Calculated properties

| Compound | Space group | Functional | Remark | ΔH_f [eV/atom] |
|---|---|---|---|---|
| Zr4N3 | C2/m | DFT (LDA) | doubtful: it includes the strain energy of another functional's geometry | -1.93 |
| LiGaGeO4 | I-4 | DFT (r2SCAN) | - | -2.04 |
| Mg2Y3Tl | P-3m1 | DFT (PBEsol) | - | -0.25 |
| Ge2Al2S5 | P-3m1 | PET-OMat-S (machine-learned potential) | doubtful: it includes the strain energy of another functional's geometry | -0.62 |
| Cs2AgBr7 | I4/mmm | DFT (LDA) | - | -1.25 |
| Mo3Co2NiSi3 | P3m1 | r2SCAN+rVV10 | - | 0.07 |
| In4SnC2Se | P-6m2 | TM | - | 0.45 |
| MnCu5 | Amm2 | DFT (r2SCAN) | not the ground state | 0.03 |